First-principles data

Q: What does DFT-r2SCAN give for WMoSiGe<sub>3</sub> (space group Cm, no. 8) (-1% uniaxial strain parallel to [100]) (remark: without LO-TO splitting)?
A: The highest zone-center phonon is 359 cm-1.